rev-vdW-DF2 gives an ordered monolayer of the alkyne C14H26 (R-C≡CH → RCC* + ½ H2, R = dodecyl) on pristine Al(111) (4.84 molecules/nm², 1 per cell) (remark: not checked against measurements) a work function of the uncoated surface of 4.32 eV.